First-principles data

dissociation of adsorbed CHNH into HCN* and H* on Si-terminated t-MoSi$_{2}$(112) (tetragonal) was studied in r2SCAN+rVV10//rev-vdW-DF2 (remark: the same calculation in rev-vdW-DF2 missed its lab check), where its reaction barrier measured from the adsorbed reactant equals 1.09 eV.

Within r2SCAN+rVV10//rev-vdW-DF2, the cleavage of BH* to B* + H* on Mo(110) with a preadsorbed F adlayer of areal density 10.7 nm⁻² (lateral cell area: 1.12 nm²) (remark: the same calculation in rev-vdW-DF2 missed its lab check on clean surfaces' barriers; the layer rearranges into a higher form than its reference, and a lower one may exist; the layer has a lower arrangement that the search missed; the barrier may be too high, as the path starts above the reactants' lowest state) is found to have a reaction barrier measured from the adsorbed reactant of 0.74 eV.

Within r2SCAN+rVV10//rev-vdW-DF2, cyclo[CH(SiH$_{2}$)CHCHCHCH]* ⟶ (Cp)* + SiH$_{2}$* on NbSi$_{2}$(10$\bar{1}$2) with Si termination (remark: the same calculation in rev-vdW-DF2 missed its lab check) is found to have a reaction barrier measured from the adsorbed reactant of 1.01 eV.

Within r2SCAN+rVV10//rev-vdW-DF2, the reaction Al(Me-amd)* → Al* + Me-amd* on Al-terminated θ-CuAl2(001) (Me-amd: N,N'-dimethylacetamidinate) (remark: the same calculation in rev-vdW-DF2 missed its lab check) is found to have a reaction barrier measured from the adsorbed reactant of 0.46 eV.

Within rev-vdW-DF2, Ta(CH$_{3}$O)(NH)(ads) → Ta(NH)(ads) + CH$_{3}$O(ads) on ε-TaN(10$\bar{1}$1) (N termination) (remark: this method missed its lab check) is found to have a reaction barrier measured from the adsorbed reactant of 0.97 eV.

NCCHO(a) → HCO(a) + CN(a) on the copper (111) surface was studied in RPBE//rev-vdW-DF2 (remark: the reactant is unbound in this method, so this means little), where its reaction barrier measured from the adsorbed reactant equals 0.84 eV.

Within optB88-vdW//rev-vdW-DF2, the reaction CH3CH2C* → CH3CHC* + H* on Si-terminated ZrSi2(021) (axes c < a < b) (remark: the same calculation in rev-vdW-DF2 missed its lab check) is found to have a reaction barrier measured from the adsorbed reactant of 0.82 eV.

Within RPBE//rev-vdW-DF2, the reaction CH2* → CH* + H* on Ni-terminated δ-Ni2Si(100) (axes b < a < c) is found to have a reaction barrier measured from the adsorbed reactant of 0.95 eV.